Simulation summary

[PBEsol] α-cristobalite SiO2(101) with a single-silanol density of 4.9 nm⁻², band of the antisymmetric Si-C stretch of CH3 bonded to Si (mixed with the motion of the slab's own bonds; rock of CH3 bonded to Si; 2 modes per cell) at the reacting site before the step O-SiMe3* + SiCl4 → O-SiCl3* + SiMe3Cl (earlier: SiMe3(NMe2) binds at O-H and loses NMe2 as HNMe2), in-plane cell area of 1.6 nm² (remark: such values missed their lab check in r2SCAN+rVV10; less sure, as it couples to atoms that were held): harmonic wavenumber (intensity-weighted mean) = 671 cm-1